Computed values

r²SCAN+rVV10 gives the reaction O-[C5H10F3Si]* + MoCl5 → O-MoCl4* + [C5H10F3Si]Cl at a full inhibitor layer of (dimethylamino)dimethyl(3,3,3-trifluoropropyl)silane (bound by SiMe2(C2H4CF3)(NMe2) + H* → SiC5H10F3* + C2H7N; 2.1 per nm²) on amorphous SiO2 with 4.1 OH per nm² (1.45 nm² cell) (remark: one patch of a glass that a learned potential made; the slab has a lower form) a Bader net atomic charge of the reacting O at the saddle point of -1.56 e, a Bader net atomic charge of the reacting Si at the saddle point of 2.90 e, a Bader net atomic charge of the reacting Mo at the saddle point of 2.17 e and a Bader net atomic charge of the reacting Cl at the saddle point of -0.55 e.